Calculated properties

Formula & Case & Functional & Result \\
\hline
B4 zinc oxide & Ni interstitial defect, charge state +2, 2 unpaired electrons & HSE06 hybrid DFT & distance from Ni to O (the 3 nearest O) 2.05 Å; stretching force constant between Ni and O (the 3 nearest O) 4.2 eV/Å²; distance from Ni to O (the 4th to 6th nearest O) 2.27 Å; stretching force constant between Ni and O (the 4th to 6th nearest O) -0.3 eV/Å²; distance from Ni to Zn (the 3 nearest Zn) 2.39 Å; stretching force constant between Ni and Zn (the 3 nearest Zn) 6.5 eV/Å² \\
rutile tin dioxide & Ni interstitial defect, charge state +2, 2 unpaired electrons & HSE06 hybrid DFT & distance from Ni to O (the 2 nearest O) 1.91 Å; stretching force constant between Ni and O (the 2 nearest O) 11.6 eV/Å²; distance from Ni to O (the 3rd to 6th nearest O) 2.14 Å; stretching force constant between Ni and O (the 3rd to 6th nearest O) 1.7 eV/Å² \\
β-gallium oxide & Ni incorporated on the Ga sublattice, octahedral Ga site, +1 charge state & r2SCAN meta-GGA & distance from Ni to O (the nearest O) 1.88 Å; stretching force constant between Ni and O (the nearest O) 8.2 eV/Å²; distance from Ni to O (the 2nd to 4th nearest O) 1.90 Å; stretching force constant between Ni and O (the 2nd to 4th nearest O) 7.3 eV/Å²; distance from Ni to O (the 5th to 6th nearest O) 1.94 Å; stretching force constant between Ni and O (the 5th to 6th nearest O) 4.9 eV/Å² \\